Calculated properties

In₃Y₅ (P6₃/mcm) by r²SCAN+rVV10 => ρ 5.64 g cm⁻³, E_hull (compound itself excluded from the hull) 25 meV atom⁻¹, cohesive energy per atom 4.25 eV atom⁻¹, N(E_F) 1.18 per eV per atom
NiSbZr (F4̄3m) by r2SCAN meta-GGA => ρ 7.90 g cm⁻³, E_hull (compound itself excluded from the hull) 37 meV atom⁻¹, cohesive energy per atom 4.99 eV atom⁻¹, N(E_F) 0.55 per eV per atom
orthorhombic HNaO by r2SCAN meta-GGA => ρ 2.11 g cm⁻³, E_hull (compound itself excluded from the hull) 9 meV atom⁻¹, cohesive energy per atom 3.52 eV atom⁻¹; vs measured: density = 2.03 g/cm³, cohesive energy = 999.75 kJ/mol (enthalpy of atomisation at 298.15 K)
ScNb2Si2 (P4/mbm) by r2SCAN meta-GGA => ρ 5.80 g cm⁻³, E_hull (compound itself excluded from the hull) 34 meV atom⁻¹, cohesive energy per atom 6.01 eV atom⁻¹, N(E_F) 0.42 per eV per atom
TiGeSb (P4/nmm) by r2SCAN meta-GGA => ρ 7.13 g cm⁻³, E_hull (compound itself excluded from the hull) -3 meV atom⁻¹, cohesive energy per atom 4.15 eV atom⁻¹, N(E_F) 0.41 per eV per atom
In₂Ir₂La (P4/nmm) by r2SCAN meta-GGA => ρ 11.26 g cm⁻³, E_hull (compound itself excluded from the hull) 117 meV atom⁻¹, cohesive energy per atom 5.09 eV atom⁻¹, N(E_F) 0.46 per eV per atom
Mg₃Pt₂Sc₃ (P6̄2m) by r2SCAN meta-GGA => ρ 6.08 g cm⁻³, E_hull (compound itself excluded from the hull) 25 meV atom⁻¹, cohesive energy per atom 4.30 eV atom⁻¹, N(E_F) 0.64 per eV per atom
Pt₃Sn₄U₃ (I4̄3d) by r2SCAN meta-GGA => ρ 12.51 g cm⁻³, E_hull (compound itself excluded from the hull) 16 meV atom⁻¹, cohesive energy per atom 5.32 eV atom⁻¹, N(E_F) 0.97 per eV per atom